Calculated properties

crystal	space group	method	remark	result
half-Heusler TiIrAs	-	SevenNet-l3i5+D3(BJ) (machine-learned potential)	-	modulus of rigidity (Hill average) 34.72 GPa; Young's modulus E in the Hill approximation 97.41 GPa; elastic tensor component C11 185.0 GPa; elastic tensor component C12 158.2 GPa; elastic tensor component C44 64.22 GPa; Poisson's ratio from the Hill-averaged bulk and shear moduli 0.403
Ni-Pt-Ag compound Ni2Pt2Ag5	Immm, No. 71	EAM (force field)	-	modulus of rigidity (Hill average) 46.22 GPa; Young's modulus E in the Hill approximation 124.7 GPa; max. Γ phonon freq. (computed cell) 196.2 cm-1; mixing energy relative to Ni4Ag5 and Pt4Ag5 in the I4/mmm structure -1.181 meV per atom; Poisson's ratio from the Hill-averaged bulk and shear moduli 0.349; longitudinal wave speed cL in a polycrystal 3.938 km/s
Cs2Sr2STe2	C2/m, No. 12	DFT (r2SCAN)	-	modulus of rigidity (Hill average) 6.27 GPa; Young's modulus E in the Hill approximation 16.28 GPa; Poisson's ratio from the Hill-averaged bulk and shear moduli 0.299; longitudinal wave speed cL in a polycrystal 2.435 km/s; aggregate shear-wave velocity VS 1.305 km/s; Debye temperature from elastic wave velocities 120.3 K
Hf-Ru-Zn compound Hf3RuZn2	P4/mmm, No. 123	MACE-MPA-0 (machine-learned potential)	-	modulus of rigidity (Hill average) 54.60 GPa; Young's modulus E in the Hill approximation 144.0 GPa; elastic tensor component C11 188.0 GPa; elastic tensor component C12 117.8 GPa; elastic tensor component C13 102.3 GPa; elastic tensor component C33 172.3 GPa
rubidium magnesium zinc selenide Rb2MgZn2Se4	C2/m, No. 12	PET-OMat-S (machine-learned potential)	-	modulus of rigidity (Hill average) 14.08 GPa; Young's modulus E in the Hill approximation 35.74 GPa; Poisson's ratio from the Hill-averaged bulk and shear moduli 0.269; longitudinal wave speed cL in a polycrystal 3.216 km/s; aggregate shear-wave velocity VS 1.808 km/s; Debye temperature from elastic wave velocities 198.4 K
AlSiSe	C2/m, No. 12	r²SCAN+rVV10	-	modulus of rigidity (Hill average) 23.99 GPa; Young's modulus E in the Hill approximation 59.80 GPa; Poisson's ratio from the Hill-averaged bulk and shear moduli 0.246
Hg-Ag-Pd compound Hg4Ag4Pd	I4/mmm, No. 139	MACE-MPA-0 (machine-learned potential)	-	modulus of rigidity (Hill average) 12.23 GPa; Young's modulus E in the Hill approximation 34.62 GPa; elastic tensor component C11 84.45 GPa; elastic tensor component C12 60.59 GPa; elastic tensor component C13 58.59 GPa; elastic tensor component C33 87.38 GPa
Sc-Au-Cu compound Sc5AuCu4	P4/mmm, No. 123	PET-OMAD-S (machine-learned potential)	-	modulus of rigidity (Hill average) 41.20 GPa; Young's modulus E in the Hill approximation 107.8 GPa; elastic tensor component C11 129.9 GPa; elastic tensor component C12 74.58 GPa; elastic tensor component C13 76.35 GPa; elastic tensor component C33 130.0 GPa
MnPtSeS3	Pm, No. 6	rev-vdW-DF2	not the ground state; doubtful: it relaxed to a cell whose proportions differ from the given one's by over 8%	modulus of rigidity (Hill average) 29.31 GPa; Young's modulus E in the Hill approximation 72.92 GPa; max. Γ phonon freq. (computed cell) 322.2 cm-1; highest spin magnetic moment among all atomic sites 2.767 Bohr magnetons; mixing energy relative to MnPtSe4 and MnPtS4 in the P2/m structure 1.995 meV per atom; Poisson's ratio from the Hill-averaged bulk and shear moduli 0.244
PNF2	Cmc21, No. 36	HSE06+D3	-	modulus of rigidity (Hill average) 7.82 GPa; Young's modulus E in the Hill approximation 19.94 GPa; Poisson's ratio from the Hill-averaged bulk and shear moduli 0.275
Nb-W-Rh-Al compound Nb2WRh3Al6	Cmmm, No. 65	PET-OMat-S (machine-learned potential)	-	modulus of rigidity (Hill average) 75.64 GPa; Young's modulus E in the Hill approximation 197.2 GPa; max. Γ phonon freq. (computed cell) 347.0 cm-1; mixing energy relative to NbRhAl2 and WRhAl2 in the P4/mmm structure 1.186 meV per atom; Poisson's ratio from the Hill-averaged bulk and shear moduli 0.303; longitudinal wave speed cL in a polycrystal 5.877 km/s
Pd-Cu-Au compound PdCuAu3	Cm, No. 8	PET-OMAD-S (machine-learned potential)	-	modulus of rigidity (Hill average) 34.47 GPa; Young's modulus E in the Hill approximation 96.78 GPa; max. Γ phonon freq. (computed cell) 177.9 cm-1; mixing energy relative to PdCu4 and PdAu4 in the I4/m structure -2.726 meV per atom; Poisson's ratio from the Hill-averaged bulk and shear moduli 0.404; longitudinal wave speed cL in a polycrystal 3.608 km/s
CsLaSnF6	P321	PET-MAD-S 1.6 (machine-learned potential)	-	modulus of rigidity (Hill average) 17.80 GPa; Young's modulus E in the Hill approximation 47.48 GPa; elastic tensor component C11 63.00 GPa; elastic tensor component C12 34.91 GPa; elastic tensor component C13 32.44 GPa; elastic tensor component C33 115.3 GPa
Y-Ru-In compound Y3Ru2In	P4/mmm, No. 123	PET-OMat-S (machine-learned potential)	-	modulus of rigidity (Hill average) 38.38 GPa; Young's modulus E in the Hill approximation 99.72 GPa; elastic tensor component C11 155.7 GPa; elastic tensor component C12 58.77 GPa; elastic tensor component C13 49.83 GPa; elastic tensor component C33 123.0 GPa
GaAlIn3BP6	Cm, No. 8	PET-MAD-S 1.6+D3(BJ) (machine-learned potential)	-	modulus of rigidity (Hill average) 42.15 GPa; Young's modulus E in the Hill approximation 107.7 GPa; max. Γ phonon freq. (computed cell) 662.9 cm-1; Poisson's ratio from the Hill-averaged bulk and shear moduli 0.278; empirically predicted hardness HV 6.365 GPa; longitudinal wave speed cL in a polycrystal 5.698 km/s
cobalt bismuth sulfide CoBiS2	C2/m, No. 12	PET-OMat-S (machine-learned potential)	-	modulus of rigidity (Hill average) 21.65 GPa; Young's modulus E in the Hill approximation 59.82 GPa; Poisson's ratio from the Hill-averaged bulk and shear moduli 0.382; longitudinal wave speed cL in a polycrystal 4.069 km/s; aggregate shear-wave velocity VS 1.780 km/s; Debye temperature from elastic wave velocities 219.8 K
Ca2HFBr2	P-4m2	HSE06+D3(BJ)	-	modulus of rigidity (Hill average) 22.95 GPa; Young's modulus E in the Hill approximation 56.07 GPa; elastic tensor component C11 99.43 GPa; elastic tensor component C12 22.93 GPa; elastic tensor component C13 27.45 GPa; elastic tensor component C33 25.18 GPa
Zr-Cu-Ga compound ZrCu2Ga	P63/mmc, No. 194	PET-OMat-S (machine-learned potential)	-	modulus of rigidity (Hill average) 53.04 GPa; Young's modulus E in the Hill approximation 139.0 GPa; elastic tensor component C11 190.0 GPa; elastic tensor component C12 97.58 GPa; elastic tensor component C13 82.84 GPa; elastic tensor component C33 190.5 GPa
Sr-Ag-In compound SrAg2In5	Immm, No. 71	PET-MAD-S 1.6 (machine-learned potential)	-	modulus of rigidity (Hill average) 14.75 GPa; Young's modulus E in the Hill approximation 40.72 GPa; Poisson's ratio from the Hill-averaged bulk and shear moduli 0.380; longitudinal wave speed cL in a polycrystal 3.247 km/s; aggregate shear-wave velocity VS 1.428 km/s; Debye temperature from elastic wave velocities 163.8 K
yttrium rhodium germanide YRh4Ge2	P42/mnm, No. 136	PET-OMAD-S (machine-learned potential)	-	modulus of rigidity (Hill average) 58.08 GPa; Young's modulus E in the Hill approximation 157.1 GPa; elastic tensor component C11 219.3 GPa; elastic tensor component C12 163.9 GPa; elastic tensor component C13 140.1 GPa; elastic tensor component C33 270.8 GPa
H8N2IBr	P4mm, No. 99	HSE06+D3	-	modulus of rigidity (Hill average) 7.43 GPa; Young's modulus E in the Hill approximation 18.39 GPa; mixing energy relative to H4NI and H4NBr in the P4/nmm structure 4.115 meV per atom; Poisson's ratio from the Hill-averaged bulk and shear moduli 0.237
Ru-Rh-Ni compound Ru4Rh3Ni	P-6m2, No. 187	MACE-MPA-0 (machine-learned potential)	-	modulus of rigidity (Hill average) 157.0 GPa; Young's modulus E in the Hill approximation 401.0 GPa; elastic tensor component C11 569.0 GPa; elastic tensor component C12 196.5 GPa; elastic tensor component C13 172.1 GPa; elastic tensor component C33 490.9 GPa
lutetium scandium hafnium nitride Lu2Sc2HfN4	Cm, No. 8	PET-OMat-S (machine-learned potential)	-	modulus of rigidity (Hill average) 111.5 GPa; Young's modulus E in the Hill approximation 270.6 GPa; max. Γ phonon freq. (computed cell) 553.9 cm-1; mixing energy relative to Sc4HfN4 and Lu4HfN4 in the I4/m structure 13.06 meV per atom; Poisson's ratio from the Hill-averaged bulk and shear moduli 0.213; longitudinal wave speed cL in a polycrystal 5.825 km/s
strontium calcium copper antimonide SrCaCuSb	I-4m2, No. 119	SevenNet-l3i5+D3(BJ) (machine-learned potential)	-	modulus of rigidity (Hill average) 12.07 GPa; Young's modulus E in the Hill approximation 33.26 GPa; mixing energy relative to Sr2CuSb and Ca2CuSb in the Fm-3m structure 19.52 meV per atom; Poisson's ratio from the Hill-averaged bulk and shear moduli 0.377; longitudinal wave speed cL in a polycrystal 3.557 km/s; aggregate shear-wave velocity VS 1.579 km/s